Crystal; Space group; System; Method; Remark; Defect formation energy E^f for a mid-gap Fermi level [eV]
rock-salt yttrium nitride; Fm-3m; O_{N}, Δμ at the growth limit of lowest defect ΔHf; r2SCAN with HSE06 band edges; "further charges may be stable; Its formation energy is below zero at every Fermi level, so either the crystal takes up this defect in bulk, or a competing phase that would limit it isn't listed"; -1.13
trigonal barium zincate; P3121; Zn_{i}, Δμ at the growth limit of lowest defect ΔHf; r2SCAN with HSE06 band edges; further charges may be stable; 0.79
tetragonal BaAg2O2; I41/amd; Ag_{Ba}, μi fixed by the host's decomposition phases; r2SCAN with HSE06 band edges; further charges may be stable; 0.42
orthorhombic Ba3AlF9; Pnma; Ba_{i}, Δμ at the growth limit of lowest defect ΔHf; r2SCAN with HSE06 band edges; -; -0.13
cubic barium stannate; Pm-3m; K_{Ba}, Δμ at the growth limit of lowest defect ΔHf; r2SCAN with HSE06 band edges; further charges may be stable; 1.03
Ba2Bi2O7; Imma; W on Bi's site, site 4b at 0 0 0.5, in equilibrium with the phases into which the crystal would decompose; r2SCAN with HSE06 band edges; further charges may be stable; -0.19
tetragonal barium calcium tungstate; I4/m; Nb_{W}, Δμ at the growth limit of lowest defect ΔHf; r2SCAN with HSE06 band edges; further charges may be stable; -0.14
ZnWO4; P2/c; interstitial Zn, in the growth that favours it most; r2SCAN with HSE06 band edges; -; -0.21
hexagonal Sr4Nb2O9; P63/m; F_{O}, Wyckoff position 6h (0.45, 0.04, 0.25), at the chemical potential limit most favourable to the defect; r2SCAN with HSE06 band edges; -; -0.42
monoclinic GeTa2O6; Cc; Ge_{Ta}, Wyckoff site 4a, (x, y, z) = (0.16, 0.25, 0.37), atomic chemical potentials minimizing the defect formation energy; r2SCAN with HSE06 band edges; further charges may be stable; 0.93
orthorhombic TiSn3O8; Immm; Ti_{i}, Δμ at the growth limit of lowest defect ΔHf; r2SCAN with HSE06 band edges; further charges may be stable; 0.13
tetragonal AgCd2AlO4; I-42m; Al_{Cd}, μi fixed by the host's decomposition phases; r2SCAN with HSE06 band edges; further charges may be stable; -0.36
cubic ordered Ga0.25Al0.75P; P-43m; Ce_{Ga}, Δμ at the growth limit of lowest defect ΔHf; r2SCAN with HSE06 band edges; further charges may be stable; 2.69
orthorhombic BiScO4; Cmmm; Sc_{i}, μi fixed by the host's decomposition phases; r2SCAN with HSE06 band edges; -; 1.23
Ba3(VO)2(PO4)4; P-1; W on V's site, in equilibrium with the phases into which the crystal would decompose; r2SCAN with HSE06 band edges; further charges may be stable; -0.50
antiperovskite K3OI; -; I_{O}, Δμ at the growth limit of lowest defect ΔHf; r2SCAN+rVV10 with HSE06 band edges; further charges may be stable; 1.42
scheelite-type strontium molybdate; -; Mo_{i}, Δμ at the growth limit of lowest defect ΔHf; r2SCAN with HSE06 band edges; further charges may be stable; 1.19
orthorhombic Ca2TiO4; Pnma; substitutional vanadium on the Ti site, Δμ at the growth limit of lowest defect ΔHf; r2SCAN with HSE06 band edges; -; -0.87
orthorhombic ordered Cd0.5Zn0.5O; Pna21; Pr_{Cd}, Δμ at the growth limit of lowest defect ΔHf; r2SCAN with HSE06 band edges; further charges may be stable; -0.85
trigonal ordered Mg0.125Cd0.875O; P3m1; Mg_{Cd}, 1b site (1/3, 2/3, 0.49), under the growth conditions most favorable for the defect; r2SCAN with HSE06 band edges; -; 0.05
orthorhombic Ba2Ga6O11; Pnnm; H_{i}, Δμ at the growth limit of lowest defect ΔHf; r2SCAN with HSE06 band edges; -; 0.68
tetragonal scheelite bismuth vanadate; -; vanadium-on-Bi antisite defect, Δμ at the growth limit of lowest defect ΔHf; r2SCAN with HSE06 band edges; -; 1.69
orthorhombic ordered Ba0.5Ca0.5Ga2O4; Imm2; Mg_{Ga}, Δμ at the growth limit of lowest defect ΔHf; r2SCAN with HSE06 band edges; -; 1.14
orthorhombic Cu2MoO4; Fddd; Nb_{Mo}, Δμ at the growth limit of lowest defect ΔHf; r2SCAN with HSE06 band edges; further charges may be stable; 0.73
double perovskite Ba2YSbO6; Fm-3m; Y on Ba's site, in the growth that favours it most; r2SCAN with HSE06 band edges; further charges may be stable; 1.86
trigonal barium magnesium niobate; P-3m1; Ba_{Mg}, Δμ at the growth limit of lowest defect ΔHf; r2SCAN with HSE06 band edges; -; 2.98
monoclinic Y3ONS2; C2/m; S_{O}, Δμ at the growth limit of lowest defect ΔHf; r2SCAN with HSE06 band edges; -; 1.54
cubic barium aluminum niobate; Fm-3m; H_{i}, Δμ at the growth limit of lowest defect ΔHf; r2SCAN with HSE06 band edges; further charges may be stable; 0.90
tetragonal BaLa2Sc2O7; P42/mnm; La_{Ba}, Δμ at the growth limit of lowest defect ΔHf; r2SCAN with HSE06 band edges; further charges may be stable; -0.97
monoclinic magnesium chloride diammoniate; C2/m; V_{Cl}, μi fixed by the host's decomposition phases; r2SCAN+rVV10 with HSE06 band edges; The perfect crystal gains by a distortion that a defect or a carrier set off in another calculation, so it is probably unstable at 0 K, and these numbers are for the undistorted form; 0.68
rhombohedral RbSmO2; R-3m; Rb_{i}, Δμ at the growth limit of lowest defect ΔHf; r2SCAN with HSE06 band edges; further charges may be stable; 2.73
triclinic Sr4Hf3SnO12; P-1; Sb_{Sn}, Δμ at the growth limit of lowest defect ΔHf; r2SCAN with HSE06 band edges; -; -0.20